DFT results

According to vdW-DF2, a neutral C vacancy (site 2 of 2) in Hf6ZrC3N4 (C2/m) (42-atom cell) has a density of states within about 0.4 eV of the Fermi energy of 0.249 states/eV per atom.